crystal; symmetry; method; remark; result
TiAl₃N₄; Pmn2₁, No. 31; DFT (r2SCAN); -; net magnetization 0.00 Bohr magnetons per atom
H₃O₅LiS; Pna2₁, No. 33; DFT (r2SCAN); -; computed energy band gap 6.46 eV
BiPt₂Nd₂Pr₃; Pna2₁, No. 33; DFT (r2SCAN); 4f moments left out; net magnetization 0.00 Bohr magnetons per atom
thortveitite (Sc2Si2O7); C2/m; DFT (r2SCAN); -; "stabilization energy due to electron self-trapping 0.48 eV; self-trapped electron level depth 1.46 eV; Sc-centered electron polaron level depth 1.46 eV"